{"compound": "Er2Mn2C3", "space_group": "C2/m", "method": "r2SCAN meta-GGA", "shear modulus [GPa]": 81, "Young's modulus [GPa]": 205}
{"compound": "Nd2ZnIrO6", "space_group": "P21/c", "method": "r2SCAN meta-GGA", "shear modulus [GPa]": 54, "Young's modulus [GPa]": 148}
{"compound": "Pt₃Se₄", "space_group": "C2/m, No. 12", "method": "r2SCAN+D4", "shear modulus [GPa]": 20, "Young's modulus [GPa]": 53}
{"compound": "PbPd₂O₄", "space_group": "I4₁/a, No. 88", "method": "DFT (PBEsol)", "shear modulus [GPa]": 51, "Young's modulus [GPa]": 134}